Zn6Te5Se (P31m) by Stillinger-Weber (force field) -> bulk modulus 60 GPa
Sr$_2$ZrPbO$_6$ (#123) by DFT (PBE) -> bulk modulus 132 GPa
PtAu (#166) by DFT (PBEsol) -> bulk modulus 230 GPa
NiPd (#187) by DFT (PBEsol) -> bulk modulus 206 GPa
CsCl-type HfPt by DFT-LDA -> bulk modulus 208 GPa
BiSbSeTe2 (P21/m) by MACE-MPA-0+D3(BJ) (machine-learned potential) -> bulk modulus 34 GPa
Ta$_2$NbN$_3$ (#174) by PET-OMat-S (machine-learned potential) -> bulk modulus 299 GPa
InAlO$_3$ (#161) by DFT-LDA -> bulk modulus 186 GPa